Relaxed structures from a DFT study of the etch step CF4(g) → CF3 (on 1 Co) + F (on 1 Si) (CF4 breaking its C-F bond) on bare CoSi2(111), ending in a Si-Co-Si trilayer

They can include metastable forms and reference structures, such as a clean host or a free molecule. Learned potentials proposed many of the starting structures, and made any amorphous part.

A slab (CCo27F4Si54), relaxed in r2SCAN+rVV10 with the first 27 atoms held:
86
Lattice="11.2586 0 0 -5.6293 9.7502 0 0 0 25" pbc="T T F"
Si 0 0 6
Si 3.753 0 6
Si 7.506 0 6
Si -1.876 3.25 6
Si 1.876 3.25 6
Si 5.629 3.25 6
Si -3.753 6.5 6
Si 0 6.5 6
Si 3.753 6.5 6
Co 0 2.167 6.766
Co 3.753 2.167 6.766
Co 7.506 2.167 6.766
Co -1.876 5.417 6.766
Co 1.876 5.417 6.766
Co 5.629 5.417 6.766
Co -3.753 8.667 6.766
Co 0 8.667 6.766
Co 3.753 8.667 6.766
Si 1.876 1.083 7.532
Si 5.629 1.083 7.532
Si 9.382 1.083 7.532
Si 0 4.333 7.532
Si 3.753 4.333 7.532
Si 7.506 4.333 7.532
Si -1.876 7.583 7.532
Si 1.876 7.583 7.532
Si 5.629 7.583 7.532
Si 0.006 2.165 9.042
Si 3.757 2.164 9.042
Si 7.51 2.165 9.042
Si -1.873 5.414 9.042
Si 1.881 5.412 9.043
Si 5.634 5.413 9.042
Si -3.749 8.664 9.042
Si 0.003 8.665 9.043
Si 3.759 8.664 9.043
Co 1.881 1.08 9.843
Co 5.632 1.082 9.842
Co 9.389 1.082 9.842
Co 0.004 4.331 9.844
Co 3.758 4.33 9.843
Co 7.51 4.331 9.844
Co -1.873 7.581 9.843
Co 1.881 7.58 9.842
Co 5.635 7.58 9.843
Si -1.873 3.248 10.634
Si 1.881 3.247 10.632
Si 5.634 3.248 10.635
Si -3.748 6.497 10.636
Si 0.003 6.498 10.63
Si 3.758 6.497 10.632
Si -5.624 9.747 10.633
Si -1.873 9.747 10.632
Si 1.881 9.748 10.623
Si 1.886 1.078 12.138
Si 5.637 1.079 12.137
Si 9.393 1.079 12.137
Si 0.01 4.326 12.139
Si 3.763 4.327 12.138
Si 7.515 4.329 12.137
Si -1.869 7.576 12.136
Si 1.887 7.576 12.136
Si 5.64 7.576 12.137
Co -1.868 3.246 12.93
Co 1.884 3.245 12.928
Co 5.637 3.246 12.932
Co -3.745 6.494 12.934
Co 0.008 6.494 12.925
Co 3.761 6.494 12.928
Co -5.62 9.745 12.929
Co -1.87 9.745 12.928
Co 1.885 9.745 12.914
Si 0.004 2.164 13.586
Si 3.758 2.163 13.588
Si 7.512 2.162 13.577
Si -1.872 5.414 13.587
Si 1.882 5.414 13.586
Si 5.634 5.413 13.588
Si -3.748 8.662 13.587
Si 0.006 8.664 13.572
Si 3.757 8.663 13.576
F 6.415 0.633 16.743
F 8.577 0.57 16.771
F 1.812 8.479 16.751
C 1.843 9.726 17.195
F 1.826 9.722 18.518

A slab (CCo27F4Si54), relaxed in r2SCAN+rVV10 with the first 27 atoms held:
86
Lattice="11.2586 0 0 -5.6293 9.7502 0 0 0 25" pbc="T T F"
Si 0 0 6
Si 3.753 0 6
Si 7.506 0 6
Si -1.876 3.25 6
Si 1.876 3.25 6
Si 5.629 3.25 6
Si -3.753 6.5 6
Si 0 6.5 6
Si 3.753 6.5 6
Co 0 2.167 6.766
Co 3.753 2.167 6.766
Co 7.506 2.167 6.766
Co -1.876 5.417 6.766
Co 1.876 5.417 6.766
Co 5.629 5.417 6.766
Co -3.753 8.667 6.766
Co 0 8.667 6.766
Co 3.753 8.667 6.766
Si 1.876 1.083 7.532
Si 5.629 1.083 7.532
Si 9.382 1.083 7.532
Si 0 4.333 7.532
Si 3.753 4.333 7.532
Si 7.506 4.333 7.532
Si -1.876 7.583 7.532
Si 1.876 7.583 7.532
Si 5.629 7.583 7.532
Si 0.005 2.164 9.041
Si 3.757 2.165 9.042
Si 7.512 2.165 9.041
Si -1.871 5.413 9.041
Si 1.881 5.412 9.042
Si 5.635 5.414 9.041
Si -3.748 8.665 9.041
Si 0.005 8.664 9.043
Si 3.76 8.664 9.041
Co 1.881 1.082 9.844
Co 5.634 1.083 9.843
Co 9.388 1.082 9.843
Co 0.004 4.329 9.844
Co 3.758 4.331 9.846
Co 7.511 4.331 9.845
Co -1.873 7.58 9.843
Co 1.882 7.58 9.842
Co 5.634 7.581 9.845
Si -1.872 3.247 10.638
Si 1.881 3.248 10.636
Si 5.635 3.248 10.636
Si -3.748 6.497 10.636
Si 0.006 6.497 10.632
Si 3.759 6.497 10.635
Si -5.624 9.748 10.637
Si -1.87 9.748 10.631
Si 1.882 9.748 10.631
Si 1.887 1.079 12.139
Si 5.642 1.08 12.137
Si 9.396 1.079 12.138
Si 0.011 4.326 12.139
Si 3.764 4.326 12.141
Si 7.517 4.327 12.14
Si -1.867 7.576 12.138
Si 1.891 7.574 12.137
Si 5.642 7.578 12.14
Co -1.866 3.245 12.934
Co 1.886 3.245 12.933
Co 5.64 3.245 12.933
Co -3.743 6.494 12.933
Co 0.01 6.494 12.925
Co 3.763 6.494 12.932
Co -5.618 9.745 12.932
Co -1.866 9.746 12.925
Co 1.888 9.745 12.921
Si 0.007 2.163 13.591
Si 3.76 2.164 13.588
Si 7.512 2.162 13.588
Si -1.868 5.414 13.59
Si 1.883 5.415 13.59
Si 5.636 5.412 13.591
Si -3.742 8.662 13.591
Si 0.006 8.662 13.563
Si 3.761 8.664 13.587
F 5.796 0.387 16.808
F 1.242 8.263 16.881
F -0.92 8.273 16.955
C 0.178 8.917 17.322
F 0.224 8.993 18.642

A slab (CCo27F4Si54), relaxed in r2SCAN+rVV10 with the first 27 atoms held:
86
Lattice="11.2586 0 0 -5.6293 9.7502 0 0 0 25" pbc="T T F"
Si 0 0 6
Si 3.753 0 6
Si 7.506 0 6
Si -1.876 3.25 6
Si 1.876 3.25 6
Si 5.629 3.25 6
Si -3.753 6.5 6
Si 0 6.5 6
Si 3.753 6.5 6
Co 0 2.167 6.766
Co 3.753 2.167 6.766
Co 7.506 2.167 6.766
Co -1.876 5.417 6.766
Co 1.876 5.417 6.766
Co 5.629 5.417 6.766
Co -3.753 8.667 6.766
Co 0 8.667 6.766
Co 3.753 8.667 6.766
Si 1.876 1.083 7.532
Si 5.629 1.083 7.532
Si 9.382 1.083 7.532
Si 0 4.333 7.532
Si 3.753 4.333 7.532
Si 7.506 4.333 7.532
Si -1.876 7.583 7.532
Si 1.876 7.583 7.532
Si 5.629 7.583 7.532
Si -0.004 2.172 9.033
Si 3.754 2.186 9.036
Si 7.515 2.174 9.028
Si 1.883 5.396 9.044
Si 5.629 5.398 9.043
Si -3.763 8.663 9.04
Si 0.013 8.663 9.044
Si 3.758 8.665 9.046
Si -1.877 5.396 9.051
Co 1.871 1.092 9.836
Co 5.644 1.098 9.826
Co 9.383 1.094 9.817
Co 0.005 4.316 9.846
Co 7.506 4.312 9.842
Co 3.756 4.33 9.859
Co -1.875 7.584 9.877
Co 1.889 7.57 9.859
Co 5.628 7.572 9.861
Si 3.763 0.025 10.467
Si 7.513 0.004 10.531
Si 11.253 0.004 10.547
Si 1.883 3.249 10.641
Si 5.63 3.249 10.646
Si 9.384 3.244 10.635
Si 0.011 6.48 10.561
Si 7.5 6.473 10.573
Si 3.758 6.48 10.65
Si 1.85 1.084 12.141
Si 5.652 1.079 12.13
Si 9.39 1.09 12.096
Si 0.005 4.277 12.132
Si 3.758 4.308 12.146
Si 7.504 4.276 12.125
Si -1.88 7.527 12.228
Si 1.888 7.543 12.175
Si 5.625 7.544 12.175
Co -1.878 9.735 12.692
Co 0.005 6.45 12.828
Co 7.494 6.436 12.839
Co 1.895 9.736 12.788
Co 5.608 9.738 12.808
Co 9.383 3.212 12.95
Co 1.876 3.217 12.954
Co 5.632 3.211 12.964
Co 3.756 6.47 12.968
Si 3.75 2.119 13.513
Si -1.881 5.372 13.522
Si -3.758 8.65 13.501
Si -0.001 8.66 13.509
Si 3.752 8.665 13.501
Si -0.005 2.13 13.569
Si 7.512 2.128 13.563
Si 1.87 5.379 13.559
Si 5.631 5.374 13.574
F -0.013 8.713 15.111
C -3.726 8.664 15.464
F 2.011 0.166 15.962
F -2.692 7.956 15.96
F 6.406 8.132 15.986
